Within PBEsol on r²SCAN+rVV10 geometries, a zero-bias MIM junction of FE Hf0.5Zr0.5O2(001) (Pca2_1) with Mo(110) on both sides (film 8 cation planes thick, ordered alloying, bcc Mo at the film's in-plane lattice constant, sharp monodomain, cubic fluorite reference for P, Al monolayer substituting the top electrode's film-side first plane) (remark: not checked against measurements; an electrode reconstructed) is found to have a polarisation-induced change in mean electron barrier Δφ_n (both interfaces, up state minus down state) of -0.31 eV and a ΔE (P_up state minus P_down state) of 0.41 J m-2.

Within TASK on r²SCAN+rVV10 geometries, the Pt(111)/wz-AlN(0001)/Pt(111) heterostructure under short-circuit conditions (8 cation planes thick, fcc Pt strained to fit the film, single domain, with 1/3 O added for each outermost cation at its top interface) (remark: not checked against measurements; an electrode reconstructed; an interface reacted) is found to have a polarisation-induced change in mean electron barrier Δφ_n (both interfaces, up state minus down state) of -0.69 eV.

Within TASK on r²SCAN+rVV10 geometries, a shorted capacitor of polar (Pca21) Hf0.5Zr0.5O2 (001) on Ti-ended TiN(111) and under Mo(110) (8 cation planes thick, ordered alloy, rock-salt TiN and bcc Mo strained to fit the film, abrupt single-domain model, polarization counted from cubic fluorite) (remark: not checked against measurements) is found to have a polarisation-induced change in mean electron barrier Δφ_n (both interfaces, up state minus down state) of 0.45 eV.